formula & space group & case & method & remark & volume [Å³ per atom] \\
\hline
Cd$_5$S$_2$Se$_2$Te & I-4m2 & - & r2SCAN+D3(BJ) & - & 28.1 \\
Au$_2$H$_2$SeS & Cm & - & r2SCAN+D3(BJ) & doubtful: it relaxed to a cell whose proportions differ from the given one's by over 8% & 19.2 \\
Ba$_2$ZrTiS$_6$ & Fm-3m & - & r2SCAN & - & 23.9 \\
CdHgSTe & Pmm2 & +0.8% equibiaxial strain in (001) & r2SCAN+rVV10 & - & 29.7 \\